Calculated properties

crystal	system	method	remark	q(E_F = E_VBM), a-HfO₂ [e]	thermodynamically stable charge state for E_F at the a-HfO₂ CBM [e]
near-interfacial V_O defect with one N atom added, a-HfO₂ on a-SiO₂	distance from interface 1 into the amorphous HfO₂: 2.7 Å	TASK	one site in one model; shallow levels aren't counted; the passivant doesn't stay bonded at the defect; the defect moves or rebonds away from this site; includes a wider rearrangement of the stack; a more oxidized form may be more stable	5	-1